First-principles data

When K1 Na2 O2 Pt1 in Pnnm is calculated with hybrid DFT (HSE06), the calculated band gap is 1.72 eV.

We ran DFT (r2SCAN) on Nb4AuIn in Cmmm and found that its calculated band gap is 0.00 eV.

When Mn1 Mo1 Ta1 W1 in F-43m is calculated with DFT (r2SCAN), the calculated band gap is 0.00 eV.

When H5 Li2 Pd1 in Cmcm is calculated with hybrid DFT (HSE06), the calculated band gap is 0.00 eV.

When Fr2 Ga1 I6 In1 in Fm-3m is calculated with hybrid DFT (HSE06), the calculated band gap is 0.44 eV.

When Mn2 Ta1 Te3 in P2_1/m is calculated with r2SCAN+rVV10, the calculated band gap is 0.00 eV.

When Au2 Mg2 Pd1 in C2/m is calculated with DFT (r2SCAN), the calculated band gap is 0.00 eV.

We ran hybrid DFT (HSE06) on CsZnScF6 in Imma and found that its calculated band gap is 7.23 eV.

When CsRbRhF6 in P3m1 is calculated with hybrid DFT (HSE06), the calculated band gap is 2.36 eV.

When O6 Rb2 Te1 Zn2 in C2/m is calculated with DFT (r2SCAN), the calculated band gap is 2.76 eV.

When Cu2 S2 Se1 Te1 in Cmc2_1 is calculated with hybrid DFT (HSE06), the calculated band gap is 0.91 eV.

When La1 Pd1 Sc1 Te3 in P2_1/m is calculated with hybrid DFT (HSE06), the calculated band gap is 0.00 eV.

When LiTi3Cl8 in Cm is calculated with r2SCAN+U+rVV10, the calculated band gap is 0.22 eV.

As measured, HfTiO4 (orthorhombic, Pbcn) has an optical gap of 3.42 eV (film, annealed, indirect allowed transition, XPS Hf:Ti 0.38:0.62, optical absorption). When hafnium titanate (HfTiO4) in I4_1/a is calculated with hybrid DFT (HSE06), the calculated band gap is 4.97 eV.

When FeH2C8O8F12 in P-1 is calculated with r2SCAN+U+rVV10, the calculated band gap is 3.20 eV.

When Li1 Na3 Se6 Zr2 in C2/m is calculated with hybrid DFT (HSE06), the calculated band gap is 1.95 eV.